First-principles data

Formula & Space group & Method & Theoretical density [g/cm³] & Mean nearest-neighbour distance [angstrom] & Lattice constant a [angstrom] & Lattice parameter b [angstrom] & Length of lattice vector c [angstrom] & S–neighbour distance averaged over the 3 closest atoms [angstrom] \\
\hline
SnAgBaNaTe₃S & P1 & r2SCAN & 5.038 & 2.715 & 6.788 & 6.884 & 7.216 & 2.572 \\